First-principles data

Crystal  Symmetry  Functional  Hole effective mass m_h* harmonically averaged over directions [mₑ]
O1 Pb1 Se2 Si1  P2₁2₁2₁  BLYP  0.995